At the LAK level, cubic potassium metatantalate (KTaO3) (space group Pm-3m) (under an applied pressure of 15 GPa) shows a mean electron mass of 0.42 m_e. Measurements on KTaO3 (perovskite, Pm-3m) at ambient pressure find an electron mass of 0.8 m_e (density-of-states, Seebeck coefficient).